[r²SCAN] monoclinic ZrO2 in P21/c, Ta on Zr's site next to a vacancy of Zr, charge -3: Bader charge of O (one atom 3.9 Å from the defect's centre) = -1.35 e, Bader charge of O (one atom 4.0 Å from the defect's centre) = -1.30 e, Bader charge of Zr (one atom 4.3 Å from the defect's centre) = 2.63 e, Bader charge of Zr (one atom 4.5 Å from the defect's centre) = 2.66 e, Bader charge of Zr (one atom 5.0 Å from the defect's centre) = 2.64 e
[r²SCAN on r²SCAN+rVV10 geometries] α-cristobalite SiO2(101) with 4.9 single silanols per nm², surface O atom (bonded to Si, and to Sb of the adsorbate; 0.3 Å below the adsorbate-free surface's top heavy atom) beside the adsorbed product of the step O-SbCl2* + H → O-SbCl* + HCl (earlier: SbCl3 binds at O-H and loses Cl as HCl), coverage 0.61 per nm² (remark: the product may have lower forms; less sure, as electrons probably drifted into a level that the hole pulls down): Bader charge of O (with the core hole, counting its charge) = -0.85 e
[r²SCAN on r²SCAN+rVV10 geometries] OH-terminated amorphous HfO2 (6.7 OH nm⁻²), surface O atom (bonded to 2 H and Hf; donating 2 H bonds to Cl; 0.2 Å above the adsorbate-free surface's top heavy atom) beside intact adsorbed WCl6, adsorption density 0.84 nm⁻² (remark: one small patch, and a learned potential made the glass; at best metastable, as a reacted form is lower; a bond of the surface opens): Bader charge of O (ground state) = -1.34 e, Bader charge of O (with the core hole, counting its charge) = -0.87 e
[r²SCAN on r²SCAN+rVV10 geometries] bare α-Al2O3(0001), surface O atom (bonded to 5 Al; 2.1 Å below the adsorbate-free surface's top heavy atom; one of 3 alike) beside reacted SiMe2Cl2 (split into C2H6ClSi (on O) and Cl (on Al)), coverage 0.73 per nm² (remark: other products may be lower): Bader charge of O (ground state) = -1.70 e, Bader charge of O (with the core hole, counting its charge) = -0.99 e, range of the initial-state O 1s shifts over the like atoms (highest less lowest) = 0.28 eV